When the (0 0 1) surface plane of Sr$_{3}$Pd$_{3}$In intermetallic (Cmcm) is calculated with RPA, on RPBE's structures, the adsorption energy of H in the RPA is -0.61 eV.